First-principles data

Compound	Space group	Case	Theory	Remark	Result
RuAl	Pm-3m	Mo migration by the vacancy mechanism, starting from Mo on Ru's site and a vacancy of Ru, whose lowest pair has Mo moved to Al's site	PBEsol on r2SCAN geometries	not checked against measurements; an upper bound; activation energies built on it missed their lab check	migration barrier (in all three dimensions) 2.68 eV; top of the highest hop in which the guest moves (above the lowest guest-vacancy pair) 1.94 eV
HfN	Fm-3m	Ge migration by the vacancy mechanism, on N's site, paired with a vacancy of N	DFT-r2SCAN	not checked against measurements; activation energies built on it missed their lab check	migration barrier (in all three dimensions) 3.59 eV; top of the highest hop in which the guest moves (above the lowest guest-vacancy pair) 3.59 eV
hexagonal molybdenum phosphide (MoP)	P-6m2, no. 187	vacancy-mediated migration of Sc, substituting for Mo, as a complex with a vacant Mo site	DFT-r2SCAN	not checked against measurements; a structure wasn't relaxed in its final electronic state; activation energies built on it missed their lab check	migration barrier (within the (001) plane) 3.98 eV; upper bound on the migration barrier (in all three dimensions) 5.39 eV; top of the highest hop in which the guest moves (above the lowest guest-vacancy pair) 2.08 eV
MoSi2	I4/mmm	interstitial Si	DFT-r2SCAN	this method missed its lab check on diffusion in compounds; a lower path may exist	migration barrier (along c) 2.71 eV
Ti2AlN	P63/mmc	Nb migration by the vacancy mechanism, on Al's site, paired with a vacancy of Al	RPBE on r2SCAN geometries	not checked against measurements; activation energies built on it missed their lab check	migration barrier (within the (001) plane) 0.85 eV; top of the highest hop in which the guest moves (above the lowest guest-vacancy pair) 0.74 eV
diffusion of the pair of substitutional Sb and a vacancy on Si sites along the (113) twin boundary in C54 TiSi2	-	with a the shortest axis and c the longest	RPBE	not checked against measurements	migration barrier (along [1-10]) 1.85 eV; migration barrier (in the plane, perpendicular to [1-10]) 2.41 eV; migration barrier in the easiest direction minus the bulk's 0.94 eV; migration barrier in the easiest direction minus the bulk's, plus the segregation energy -1.38 eV
hexagonal niobium silicide (NbSi2)	P6222, no. 180	Zn_i diffusion	optB86b-vdW on r2SCAN geometries	not checked against measurements	migration barrier (along [100]) 0.73 eV; migration barrier (in all three dimensions) 1.10 eV; solution energy at the highest saddle (against bulk Zn) 3.99 eV
α-quartz GeO2	P3121, no. 152	Cl_i diffusion, path: the lowest for long-range travel along one line, charge +1	DFT-r2SCAN	not checked against measurements	migration barrier 0.98 eV; migration volume (positive if pressure raises the barrier) 10.5 Å³; slope of the migration barrier with tensile biaxial strain in the (001) plane -47 meV/%; slope of the migration barrier with tensile strain under uniaxial stress along [100] (minimum over orientations) -54 meV/%; slope of the migration barrier with tensile strain under uniaxial stress along [100] (maximum over orientations) 10 meV/%